rhombohedral LaAlO3 (R-3c), Fe on Al's site, net spin 4 μB at charge +1 and 5 μB at charge 0
functional: DFT-HSE06
remark: the carrier changes its orbital on the way; from an extrapolated curve; such barriers missed their lab check, and real ones can be far lower
classical hole capture barrier at charge 0 from the configuration coordinate diagram: 0.00 eV

reaction Hf(HN(CH3)2)(N(CH3)2)2N* → Hf(N(CH3)2)2N* + HN(CH3)2* on Hf/N-terminated HfN(100)
functional: r2SCAN+rVV10//rev-vdW-DF2
remark: this method puts whole depositions too far uphill
reaction energy at infinite separation of the adsorbed species: 0.14 eV

amorphous Ga-Zn oxide (Ga:Zn = 2:1), O atom (of a hydroxyl; neighbours Ga at 1.85 Å (which has 4 O), Ga at 2.09 Å (5 O); H at 0.987 Å; 0.99 Å from the defect) at interstitial H (charge +1; as a hydroxyl; nearest metals Ga at 2.3 Å, Ga at 2.4 Å, Ga at 2.6 Å, Zn at 2.6 Å and Zn at 3.0 Å)
functional: LAK ΔSCF on r2SCAN geometries
remark: a learned potential made the glass; without the cell's charged background, about 0.2 eV higher per unit of positive charge
E_B(O 1s) − ⟨E_B(O 1s, defect-free film)⟩: 1.02 eV

AlN(0001) with OH (θ = 3/4) and H2O (θ = 1/4) coadsorbed on separate top-layer Al atoms, B atom (bonded to 3 Cl, and to O of the surface) of intact adsorbed BCl3, adsorbed at a surface density of 1.00 × 10¹⁴ per cm²
functional: r2SCAN ΔSCF on r2SCAN+rVV10 geometries
remark: not checked against measurements; the slab has an unscreened polarization field; the surface is metastable, as it has a lower form; a bond of the surface opens
ΔE_B(B 1s) relative to B bound to 3 Cl in BCl3(g): -2.45 eV
initial-state contribution to the boron 1s chemical shift from boron with 3 bonded chlorine neighbours in BCl3 vapour: -1.29 eV
B 1s final-state shift (screening part only) vs. B bonded to 3 Cl in BCl3(g): -1.16 eV

2H-WS2, Nb substituting for W adjacent to N substituting for S, 2H polytype, at the measured lattice, charge 0, Cs symmetry, local vibrational mode: the highest of 5
functional: DFT-r2SCAN
mode kinetic energy fraction on the defect N: 0.92
vibration angle of the defect's N atom with respect to the c-axis: 28 degrees

amorphous TiSi2O6, reaction Si-O + H2O → Si-OH + H-O of one molecule with one Si-O bond, at one 1.61 Å bond picked as typical, with the attacked Si bonded to 4 O, and the leaving O to 2 Si at an angle of 134° to the bond
functional: r2SCAN on r2SCAN+rVV10 geometries
remark: not checked against measurements; a learned potential made the glass; other bonds change too; the search is unsure in glasses with a metal; counted from a lower form of the glass
insertion energy of the intact molecule from the gas phase to a site beside the bond in the empty glass: -0.68 eV

decomposition of adsorbed SiH(CH3)3 to adsorbed SiH(CH3)2 and CH3 over the iridium (111) surface with 7.8 preadsorbed CH3 per square nanometer, 1.03 nm² surface supercell
functional: RPBE//rev-vdW-DF2
remark: only an estimate, as no saddle converged; the reactant is unbound in this method, so this means little
forward activation barrier from the adsorbed reactant: 3.69 eV

the reaction AlH3Cl* + Cu* → AlH2Cl* + CuH* on Al/Cu-terminated θ-CuAl2(101)
functional: rev-vdW-DF2
remark: this method missed its lab check; the saddle is only one stage's, and another may be higher; DFT didn't follow the whole path
activation energy E_a (reference: reactants adsorbed separately): 0.28 eV

Ge dangling bond (backed by two Si and one Ge) with N in place of the Ge near the interface of SiO2 on relaxed Si0.5Ge0.5(001), within Si0.5Ge0.5, 0.9 Å from interface no. 1
functional: DFT-r2SCAN
remark: one site in one model; not checked against measurements
passivation reaction energy (negative if exothermic) exchanging atoms with N2 molecules and Ge (Fermi level at mid-gap of Si0.5Ge0.5): -0.36 eV

hydroxylated MgO(111) with 9.8 of its 13.1 bridging OH groups per nm² replaced by Cl, surface unit cell of 0.92 nm²
functional: r2SCAN+rVV10
remark: a rebuilt layer, which a real surface needn't reach; from a provisional projection
mean ICOHP per Cl–Mg bond, added Cl with 2 Mg neighbours: -1.53 eV
mean ICOBI per Cl–Mg bond, added Cl with 2 Mg neighbors: 0.21

the reaction OH* → H* + O* on Al/Rh-terminated RhAl(110) precovered with 5.9 Al(CH3) per nm², 1.01 nm² cell
functional: optB88-vdW//rev-vdW-DF2
remark: the same calculation in rev-vdW-DF2 missed its lab check on clean surfaces' barriers; an adsorbed state may be short-lived; the layer rearranges into a higher form than its reference, and a lower one may exist; only an estimate, as no saddle converged
reverse E_a relative to isolated adsorbed products: 0.37 eV

non-crystalline Ga-Zn oxide of metal composition Ga:Zn = 1:1, O atom (bonded to 3 Ga; 2.71 Å from the defect) at interstitial H (charge -1; as H on metal; nearest metals Zn at 1.7 Å, Zn at 1.7 Å, Ga at 3.1 Å, Ga at 3.2 Å and Ga at 3.4 Å)
functional: HSE06 on r2SCAN geometries
remark: such values missed their lab check; a learned potential made the glass; usually not the lowest form at this charge
C_Q(¹⁷O): 5.25 MHz